Computed values

## (001)-oriented Ca₃RhC₄ surface [C2/m, no. 12]
PET-MAD results
machine learning force field (MLFF) energy of nondissociative H₂O adsorption at MLFF-relaxed geometries: -1.17 eV

## Cd₂Sn₃O₈ [P4₃32, no. 212]
DFT-r2SCAN results
formation enthalpy: -1.6 eV atom⁻¹

## HoSeF [Pnma, no. 62]
perturbation theory for the Raman spectrum (r²SCAN, on rev-vdW-DF2's modes) results
area of the most intense Raman band as a percentage of the total spectral area: 26 %

## NdAsO4 [P21/c]
DFT-r2SCAN results
ρ_calc: 5.89 g/cm3
decomposition energy ΔEd (compound minus competing phases): 8 meV per atom

## Na₆Ni₃MnSb₂O₁₂ [P2, no. 3]
HSE06, on the structure from r²SCAN+U results
optical dielectric constant: 3.37

## Ce₃Pt₄ [R3̄, no. 148]
DFT-r2SCAN results
formation enthalpy: -1.2 eV atom⁻¹

## LaV₃O₉ [P2₁/m, no. 11]
r²SCAN+D4 results
calculated E_gap: 2.9 eV

## ErMn2Si2 [I4/mmm], (103) surface
DFT-r2SCAN results
surface energy γ: 1.6 J m⁻²